| formula | space group | system | functional | volume [Å³/atom] |
|---|---|---|---|---|
| RbLiCd3O4 | Cm | - | r2SCAN | 15 |
| LaAgO | P4/nmm | - | r2SCAN | 21 |
| Hf4SnPbAs6 | I-42m | under biaxial strain of -0.8% in the (100) plane | PBEsol | 20 |
| LaPt5Al2 | I4/mmm | - | vdW-DF3-opt2 | 17 |
| Fe7CoN2 | I4/mmm | - | PET-OMat-S (machine-learned potential) | 11 |
| MgZn3Se3Te | Amm2 | under biaxial strain of +3% in the (001) plane | PBEsol | 25 |
| ScTiRh | P4/nmm | - | HISS | 18 |
| AgAuSn | F-43m | - | SevenNet-0 (machine-learned potential) | 23 |
| TaNbCo3Cu | R3m | - | HSE12s | 13 |
| FeCo2AlC | P4/mmm | under biaxial strain of +2% in the (100) plane | r2SCAN | 11 |
| BaCaAg2Bi2 | C2/m | - | PBEsol | 28 |
| Y2CrN | R-3m | under biaxial strain of +1.5% in the (0001) plane | HSE06 | 21 |
| FrYTe2 | P63/mmc | - | mBEEF | 41 |
| Fr2AgBiBr2Cl4 | I4/mmm | - | r²SCAN+D4 | 33 |
| CeIrCoO6 | P312 | - | HSE06 | 12 |
| Mg2IrCuN2 | Pmmm | - | PBEsol | 13 |
| Eu2Au4ZnGaIn2 | C222 | - | r2SCAN | 23 |
| RbReCl6 | R-3 | - | r2SCAN | 27 |
| HfCoV2Ge2 | I4mm | - | PET-OMat-S (machine-learned potential) | 15 |
| V2Te | I4/mmm | - | r2SCAN | 16 |
| AgCuSc2S4 | I-42m | - | PET-OMAD-S (machine-learned potential) | 22 |
| Cd3Cu | P4/mmm | - | PBEsol | 18 |
| BaCo2F6 | P-31m | - | PBEsol | 15 |
| In3AlAs2Sb2 | P3m1 | -2% [0001] uniaxial strain | PET-OMAD-S (machine-learned potential) | 30 |